DFT results

* Mn3As [Cmcm], (010) facet, Mn-terminated, with As beneath: r2SCAN meta-GGA surface energy γ 0.9 J/m2
* Pd5Al3 [Pbam], (201) surface, ending in PdAl over Pd: r2SCAN meta-GGA surface energy γ 1.5 J/m2
* Ta7Cu3O19 [P63/m], (0001) facet, terminated by half a plane of O, with O beneath: r2SCAN meta-GGA surface energy γ 1.5 J/m2
* ZrNF [P21/c], (11-1) surface, ending in F over N: r2SCAN meta-GGA surface energy γ 1.0 J/m2
* full-Heusler GaHfCo2, (100) facet, terminated by half a plane of Co, with HfGa beneath: r2SCAN meta-GGA surface energy γ 2.6 J/m2
* AuYSi [P63/mmc], (10-10) facet, terminated by half a plane of Y, with AuSi beneath: r2SCAN meta-GGA surface energy γ 1.7 J/m2
* β-Mo8O23, (010) facet, terminated by half a plane of O, with 4 Mo beneath: r2SCAN+U surface energy γ 0.2 J/m2
* Ti2PbC [P63/mmc], (10-10) surface, ending in Pb (out of Ti2Pb) over 2 Ti (out of Ti2Pb) and 2 C: r2SCAN meta-GGA surface energy γ 1.5 J/m2
* KVO3 (potassium vanadium trioxide) [Pbcm], (120) facet, O-terminated, with O and O beneath: r2SCAN meta-GGA surface energy γ 0.3 J/m2
* ZnCd2Te3 [Cc], (010) facet, CdZnTe2-terminated, with Te beneath: r2SCAN+rVV10 surface energy γ 0.4 J/m2
* Ni4Ca3Si4 [I-43m], (110) facet, terminated by half a plane of Ca, with Si beneath: r2SCAN meta-GGA surface energy γ 1.4 J/m2
* Co2V2O11Se2 [P21/m], (001) facet, terminated by 2 O, with Se beneath: r2SCAN+U surface energy γ 0.2 J/m2